With DFT (PBEsol), we obtain for CrSe (P6₃/mmc) (remark: not the ground state) a D_calc of 6.416 g/cc, an avg. NN distance rNN of 2.569 Å, a unit-cell parameter a of 3.669 Å, a lattice constant c of 5.816 Å and an average distance from the Cr site to its 6 nearest neighbors of 2.569 Å. When it is measured, the density is 6.1 g/cm³ (hexagonal, 298 K) and a = 3.68, c = 6.02 Å (NiAs type).